Calculated properties

At the level of a mean-field microkinetic model on r²SCAN+rVV10//rev-vdW-DF2 (worse than guessing on published processes), thermal ALD of Ir on Ir(100) from Ir(MeCp)(cod), then N2H4 (doses: 10 Pa for 2 s then 100 Pa for 10 s, with 5 s purges, cod: 1,5-cyclooctadiene) (remark: this model missed its lab check; the model has no sink for the precursor's carbon, so any that stays limits growth; no growth of Ir, with solid C favoured; that may be false, as this functional puts deposition too far uphill) shows a net GPC (Ir, 100 °C) of 0.00 atoms/nm², a net GPC (Ir, 200 °C) of 0.00 atoms/nm² and a net GPC (Ir, 300 °C) of 0.017 atoms/nm².